Computed values

aq. ClO⁻ oxidation of SiHF2-SiH3 (Si-Si bond, Si cluster model), 3 further explicit waters, etchant at 1 mol/L, multistep oxidation by ωB97M-V/SMD//B3LYP-D4 (remark: this method missed its lab check; no saddle was found, so a constrained structure stands in for it) => electronic energy of the second transition state relative to the separated reactants (Si-O forms and Si-O breaks) -33.8 kJ/mol